The point defect Ni(i) in cubic MgO (Fm-3m) (charge state q = 0) was studied in PBEsol (partly with r2SCAN force constants) + T-matrix (remark: not checked against measurements; rough, as an atom is too loosely held to be harmonic), where its phonon frequency at the scattering resonance equals 1.3 THz.